{"formula": "PbSe", "case": "sheet, +1.2% biaxial strain in its plane", "xc": "GGA-PBEsol", "conduction band minimum below the vacuum level [eV]": 3.35}